{"formula": "orthorhombic AlInAsSb", "sg": "Pmm2", "case": "-3.6% (100) biaxial strain, out-of-plane dimension fixed", "xc": "r²SCAN0", "calculated minimum vertical band gap [eV]": 2.022}
{"formula": "rhombohedral BiRbOTe", "sg": "R3m", "xc": "HSE06", "calculated minimum vertical band gap [eV]": 1.825}
{"formula": "RbLiS", "sg": "P-6m2", "case": "on the lattice of RbLiSe", "xc": "AM05", "calculated minimum vertical band gap [eV]": 2.175}
{"formula": "monoclinic Cd3MgTe3S", "sg": "Cm", "xc": "B1WC", "calculated minimum vertical band gap [eV]": 1.823}
{"formula": "Au4H4SeS3", "sg": "Cm", "case": "-2.4% biaxial strain in the (100) plane", "xc": "HSE06+D3(BJ)", "calculated minimum vertical band gap [eV]": 2.078}
{"formula": "trigonal Al3In3Sb2As4", "sg": "P3m1", "case": "P = 2 GPa", "xc": "HSE06", "calculated minimum vertical band gap [eV]": 1.009}
{"formula": "Li4NCl", "sg": "R-3m", "case": "-0.5% biaxial strain in the (0001) plane", "xc": "rev-vdW-DF2", "calculated minimum vertical band gap [eV]": 1.847}
{"formula": "trigonal ZnS (zinc sulfide)", "sg": "P3m1", "case": "(11-20)-plane biaxial strain: -1%", "xc": "HSE06", "calculated minimum vertical band gap [eV]": 3.434, "lab value": "unstrained ZnS (zincblende, F-43m): band gap = 3.7 eV (300 K)"}